{"formula": "Sn5S4Se6", "sg": "P-3m1, no. 164", "xc": "PBE+D3(BJ)", "unit-cell edge length a [Å]": 3.772, "unit-cell edge length c [Å]": 29.64}